MnFeGe [Pnma, no. 62] by PBEsol => magnetization M 1.62 Bohr magnetons per atom
BaAg₂SiSe₄ [I4̄2m, no. 121] by TASK => computed widest gap in the density of states around EF 1.448 eV, computed energy separation between the highest filled and lowest empty states 1.448 eV [experimental value: band gap = 1.83 eV (tetragonal)]
TiTaW2 [F-43m] by MACE-MPA-0 (machine-learned potential) => frequency of the lowest Γ-point optical mode (negative values denote imaginary frequencies) 143.5 cm^-1
CsNiC₂N₂Cl [I4/mmm, no. 139], point defect Va(Cs) (q = 0), 28-atom supercell, elemental reference states by PET-OMat-S (machine-learned potential) => E_f 3.61 eV
La₂Ni₂Au [Cmmm, no. 65] by LDA => DOS near EF (about ±0.2 eV) 0.798 states/eV per atom
Au₂Ag₆Sb(010) surface [Immm, no. 71], thickness t = 17.4 Å by PET-MAD-S 1.6 (machine-learned potential) => specific surface energy 0.98 J/m^2
Cu₂CdSiS₂Se₂ [Fmm2, no. 42], point defect Sb(Se), on 1 of 8 sublattice sites by HISS => computed energy separation between the highest filled and lowest empty states 0.934 eV, cell spin magnetic moment 1 μ_B, largest single-site spin moment (m_max) 0.248 μ_B
W3MoN4 [Pmn21], (110) surface, 8.1 Å film by PBEsol => computed bandgap energy 0.00 eV
TaMnGa₂ [P4/mmm, no. 123], point defect Mn(Ga) (q = 0), 32-atom supercell by r2SCAN (remark: doubtful) => cell spin magnetic moment 29.54 μ_B
L12 MnPt₃ [Pm3̄m, no. 221], point defect Co(Mn), on 1 of 8 sublattice sites by HSE06 (remark: doubtful: the run may have ended in a false, metastable or unconverged electronic or spin state) => DOS near EF (about ±0.4 eV) 0.525 states/eV per atom, spin polarization near the Fermi level 2.14 %, cell spin magnetic moment 37.95 μ_B
Cu₂HgGeS₂Te₂(110) surface [Fmm2, no. 42], thickness t = 5.8 Å by HSE06 => ionisation energy 6.21 eV
Co₂Pt, (001) film, ~11 Å thick, outermost Co replaced by Fe by HSE06 => magnetization M 1.70 Bohr magnetons per atom
NaICl₂ [P6₃/mmc, no. 194] by LDA (remark: doubtful: it includes the strain energy of another functional's geometry) => enthalpy of formation -1.19 eV/atom
ZrCo2Ni4 [I4/mmm] by PET-OMat-S (machine-learned potential) (remark: without LO-TO splitting) => highest-frequency Γ mode without LO–TO splitting 322 cm^-1
Cd₅HgS₂Se₄ [P3, no. 143], point defect Au(Cd) (next to 1 S and 3 Se), on 1 of 15 sublattice sites by DD-PBE0 (remark: doubtful) => computed widest gap in the density of states around EF 0.474 eV, computed energy separation between the highest filled and lowest empty states 0.474 eV
Pd₃Al [P4/mbm, no. 127] by PET-OMat-S (machine-learned potential) => single-crystal elastic constant C44 65.87 GPa, largest normal-mode wavenumber at the simulation cell's Brillouin-zone center 291.9 cm^-1, νH 0.347, longitudinal wave velocity of the polycrystalline aggregate 4.873 km s⁻¹, vt (polycrystal) 2.360 km s⁻¹, Debye temperature derived from elastic moduli 320.9 K